r²SCAN+rVV10 run on IrSb (P63/mmc) finished: {0001} Wulff area fraction = 0.0 %
r²SCAN run on theta-TaN finished: {0001} Wulff area fraction = 2 %
r²SCAN run on HfSe (P-6m2) finished: {0001} Wulff area fraction = 2.4 %
r²SCAN run on AlB2-type MgB2 (P6/mmm) finished: {0001} Wulff area fraction = 0.0 %
r²SCAN run on BiGaO2 (P6_3/mmc) finished: {0001} Wulff area fraction = 0.0 %
r²SCAN+rVV10 run on CsRb2Sb2Cl9 (P-3m1) finished: {0001} Wulff area fraction = 26.8 %
r²SCAN run on Ti3GaC2 (P6_3/mmc) finished: {0001} Wulff area fraction = 20.6 %
r²SCAN run on Cu5In (P-62m) finished: {0001} Wulff area fraction = 9.1 %
r²SCAN run on La2ZrN3 (P-3m1) finished: {0001} Wulff area fraction = 0.0 %
r²SCAN+rVV10 run on Zr10Al3Sb3 (P-62m) finished: {0001} Wulff area fraction = 5.3 %
r²SCAN run on Sc3InN2 (P6_3/mmc) finished: {0001} Wulff area fraction = 16 %
r²SCAN run on BaPt3Cu2 (P6/mmm) finished: {0001} Wulff area fraction = 4.2 %
r²SCAN run on HgAs2O6 (P-31m) finished: {0001} Wulff area fraction = 0.0 %
r²SCAN run on Zr5Ga3 (P6_3/mcm) finished: {0001} Wulff area fraction = 1.7 %
r²SCAN run on Ti3SiC2 MAX phase finished: {0001} Wulff area fraction = 10.1 %
r²SCAN run on ThRh2In (P6_3/mmc) finished: {0001} Wulff area fraction = 0.2 %